Simulation summary

Within LAK + Landauer transport, Mo at a (20-21)[1-210] STGB in hcp Ru (substitutional (Ru replaced), solute loading 4.18 atoms per nm²) (remark: the same calculation in r2SCAN missed its lab check on pure metals' clean boundaries; may not be converged) is found to have an additional specific resistance due to the solute of 0.096 fΩ m², a specific resistance of 0.562 fΩ m², an electron reflection coefficient R (mean) of 45.8 % and a Landauer conductance divided by cross-sectional area of 0.8144 ×10¹⁵ S/m².
GaAs (gallium arsenide) (F-43m, cubic) (uniaxial tension along [111] superimposed on a constant hydrostatic pressure of 8 GPa, other stress components relaxed, stress and strain relative to the hydrostatic state) was studied in r²SCAN, where its true stress at 1% tensile strain equals 1.64 GPa, its true stress at 2.5% tensile strain equals 4.16 GPa, its true stress at 5% tensile strain equals 8.13 GPa, its true stress at 7.5% tensile strain equals 11.8 GPa, its true stress at 10% tensile strain equals 15.2 GPa and its true stress at 12.5% tensile strain equals 18.1 GPa.